First-principles data

formula; symmetry; method; remark; hole effective mass (harmonic mean over directions) [m_e]
orthorhombic ordered CsCl0.2I0.8; Immm, orthorhombic; r2SCAN meta-GGA; doubtful; 1.588
LuAlCO; R-3m; SOGGA11; -; 0.432